Q: What does HSE06-D3//r²SCAN+rVV10 give for AlMe3 adsorbed on α-cristobalite SiO2(101) with 2.4 OSiMe3 and 2.4 OH per nm² (coverage 0.61 × 10¹⁴ cm⁻², molecular state) (remark: not checked against measurements; distant slab atoms move, so it may depend on the cell's size; one of several forms of this termination)?
A: The adsorption energy relative to half a TMA dimer in the gas phase is -0.44 eV.